Simulation summary

Compound & Symmetry & measured & Method & Remark & E$_{form}$ [eV per atom] \\
\hline
HfZrSe2Te2 & P3m1 & - & rVV10 & - & -1.04 \\
Ca2SnS4 & Pbam & - & DFT-LDA & - & -1.56 \\
CuAl3As2Te2 & P-4m2 & - & GGA-PBEsol & - & -0.35 \\
ordered Zr$_2$Al$_{0.5}$Ga$_{0.5}$ & I422, no. 97 & - & SCAN & doubtful: it includes the strain energy of another functional's geometry & -0.47 \\
NaNO$_2$ & C2, no. 5 & NaNO2 (Imm2): formation enthalpy -86.6 kcal/mol (298 K) & GAM & - & -0.79 \\
CaYAgIn & F-43m & - & PET-MAD-S 1.6 (machine-learned potential) & - & -0.47 \\
TiAgAl$_2$ & P4/mmm, no. 123 & - & RPA@r2SCAN & - & -0.24 \\
ZrPtSi$_2$ & R-3m, no. 166 & - & HSE & - & -0.82 \\
Sr$_3$CaSO$_3$ & Amm2, no. 38 & - & r²SCAN & - & -2.75 \\
LiAg2NbSeS3 & Cm & - & vdW-DF3-opt1 & - & -0.72 \\
VSn2I6 & C2/m & - & N12 & doubtful: it includes the strain energy of another functional's geometry & -0.44 \\
La$_5$LiS$_8$ & I-4, no. 82 & - & r2SCAN+SOC & - & -2.42 \\
MgCdZn2O4 & I-42m & - & GGA-PBEsol & - & -1.64 \\
Tl2SnPbBr6 & R3 & - & r²SCAN & - & -1.06 \\
Y$_3$InO & Pm-3m, no. 221 & - & DFT-LDA & - & -1.68 \\
TlRbBi2S4 & C2 & - & GGA-PBEsol & - & -0.54 \\